Simulation summary

Task: estimate the HSE03 result for CaLuGaSi (space group Amm2, No. 38) (remark: doubtful).
Answer: mean Fermi velocity 3.339 10⁵ m/s

Task: estimate the r2SCAN result for LaTiNi2 (space group Amm2).
Answer: mean Fermi velocity 2.673 10⁵ m/s, Drude plasma energy (mean over directions) 3.654 eV and resistivity times mean free path, ρλ (mean over directions) 11.67 10⁻¹⁶ Ω m²

Task: estimate the LDA result for Y₂PdAg (space group P4/mmm, No. 123) (remark: doubtful).
Answer: mean Fermi velocity 4.649 10⁵ m/s

Task: estimate the vdW-DF-cx result for TiNb₂Ga (space group P4/mmm, No. 123) (remark: doubtful).
Answer: mean Fermi velocity 2.800 10⁵ m/s

Q: What does r²SCAN+rVV10 give for Zr₂TiAu (space group P4/mmm, No. 123) (on the lattice of Zr2TiCu) (remark: doubtful)?
A: The mean Fermi velocity is 2.844 10⁵ m/s.

Q: What does HSE06 give for CaLaYAg (space group P4mm) (remark: doubtful)?
A: The mean Fermi velocity is 2.497 10⁵ m/s.

Q: What does SOGGA give for La₂RuSe (space group R3̄m, No. 166) (remark: doubtful)?
A: The mean Fermi velocity is 2.128 10⁵ m/s.

Q: What does N12-SX give for Cu₃Cd (space group Pm3̄m, No. 221) (remark: doubtful)?
A: The mean Fermi velocity is 14.73 10⁵ m/s.

Q: What does PBEsol give for SrLa (space group P3̄m1, No. 164) (on the lattice of CaLa) (remark: doubtful)?
A: The mean Fermi velocity is 2.116 10⁵ m/s.

Task: estimate the r2SCAN result for Hf2PdIr (space group Fm-3m) (on the lattice of Hf2MnIr) (remark: doubtful).
Answer: mean Fermi velocity 5.396 10⁵ m/s

Q: What does LDA give for GeSb (space group Fm3̄m, No. 225) (remark: doubtful)?
A: The mean Fermi velocity is 14.60 10⁵ m/s.

Q: What does r2SCAN give for ordered In₀.₇₅Ga₀.₂₅ (space group I4/mmm, No. 139) (remark: doubtful)?
A: The mean Fermi velocity is 14.39 10⁵ m/s.

Q: What does r2SCAN give for NiF₃ (space group Pm3̄m, No. 221) (on the lattice of TiF3)?
A: The mean Fermi velocity is 1.359 10⁵ m/s and the spin polarisation near the Fermi level is -71.27 %.

Task: estimate the PBEsol result for AuSn (space group I4/mmm, No. 139) (remark: doubtful).
Answer: mean Fermi velocity 11.37 10⁵ m/s

Task: estimate the HSE06 result for L10 InMg (remark: doubtful).
Answer: mean Fermi velocity 14.57 10⁵ m/s

Q: What does r²SCAN+D4 give for LaBr₂ (space group R3m, No. 160) (+2.4% biaxial strain in the (0001) plane, other dimensions held)?
A: The mean Fermi velocity is 0.959 10⁵ m/s, the energy relative to the unstrained cell is 7.573 meV/atom and the mean in-plane stress, positive in tension is 1.389 GPa.

Task: estimate the HSE06 result for NbRuMo₂ (space group F4̄3m, No. 216) (remark: doubtful).
Answer: mean Fermi velocity 4.179 10⁵ m/s

Q: What does LDA give for CeAu₂Mg (space group Fm3̄m, No. 225) (remark: doubtful)?
A: The mean Fermi velocity is 1.851 10⁵ m/s.

Task: estimate the WC+SOC result for hexagonal close-packed Pt.
Answer: mean Fermi velocity 3.505 10⁵ m/s

Task: estimate the LDA result for ScInSnAl (space group Pmmm, No. 47) (remark: doubtful).
Answer: mean Fermi velocity 5.905 10⁵ m/s

Q: What does HSE06 give for Ag2CuIn (space group I4/mmm) (remark: doubtful)?
A: The mean Fermi velocity is 13.56 10⁵ m/s.

Q: What does TM give for ordered AlSb₀.₅As₀.₅ (space group P4/mmm, No. 123) (-1.2% uniaxial strain along [110]) (remark: doubtful)?
A: The mean Fermi velocity is 6.171 10⁵ m/s.

Q: What does PBEsol give for Cr₂MoFe (space group Fm3̄m, No. 225) (on the lattice of V2MoFe) (remark: doubtful)?
A: The mean Fermi velocity is 1.886 10⁵ m/s.

Task: estimate the HSE06 result for VAgGa₂ (space group P4/mmm, No. 123) (remark: doubtful).
Answer: mean Fermi velocity 4.807 10⁵ m/s

Task: estimate the r²SCAN+SOC result for ZnRh₂In (space group Fm3̄m, No. 225) (remark: doubtful).
Answer: mean Fermi velocity 6.963 10⁵ m/s

Task: estimate the MS2 result for TaPd₂ (space group Immm, No. 71) (+3.6% biaxial strain in the (001) plane, other dimensions held).
Answer: mean Fermi velocity 4.733 10⁵ m/s

Task: estimate the PBEsol result for ZrPd₂ (space group I4/mmm, No. 139) (on the lattice of TiPd2) (remark: doubtful).
Answer: mean Fermi velocity 4.125 10⁵ m/s

Q: What does WC give for V2MoRu (space group Fm-3m) (on the lattice of Nb2MoRu) (remark: doubtful)?
A: The mean Fermi velocity is 2.278 10⁵ m/s.

Q: What does TM give for ZrS (space group P4/nmm, No. 129) (+1.6% biaxial strain in the (110) plane, other dimensions held) (remark: doubtful)?
A: The mean Fermi velocity is 4.433 10⁵ m/s.

Task: estimate the r²SCAN+SOC result for HfNb₂Au (space group P4/mmm, No. 123) (remark: doubtful).
Answer: mean Fermi velocity 3.057 10⁵ m/s

Task: estimate the LDA result for Pd₂AgSn (space group P4/mmm, No. 123) (on the lattice of Au2AgSn) (remark: doubtful).
Answer: mean Fermi velocity 6.968 10⁵ m/s

Q: What does LAK give for MgTi₂Zr (space group P4mm, No. 99) (remark: doubtful)?
A: The mean Fermi velocity is 1.949 10⁵ m/s.